When a (110)-oriented film of RuNb2Te4 (thickness ≈ 11 Å, indices referred to the ordered cell) is calculated with hybrid DFT (HSE06), the calculated energy gap is 0.0 eV.

When a sheet of PtInF6 (C2/m) (1 layer) is calculated with DFT (PBEsol), the calculated energy gap is 0.0 eV.

We ran DSH on Hf2PbBaO6 (No. 225) and found that its calculated energy gap is 5.2 eV.

When GaMg (No. 63) is calculated with optB86b-vdW, the calculated energy gap is 0.0 eV.